Simulation summary

| Compound | System | Theory | Remark | Ir 4f7/2 core-level binding energy (CLBE, Fermi-level reference, aligned to one measured peak) [eV] | E_B(Ir 4f7/2) − E_B(substrate Ir 4f7/2) [eV] |
|---|---|---|---|---|---|
| p(2×2)-O/Ir(111) (0.25 ML, fcc hollow) | surface Ir atom (bonded to 9 Ir, and to Cl of the adsorbate; 1.2 Å below the adsorbate-free surface's top heavy atom) beside intact adsorbed SiMeCl3, areal coverage of 0.98 per square nanometer | RPBE ΔSCF on r²SCAN+rVV10 geometries | its lab check passed, but had no case like this; at best metastable, as a reacted form is lower | 60.26 | -0.54 |